Ni2Rh2GeSi [Pmc21]; r2SCAN; volume: 12 A^3/atom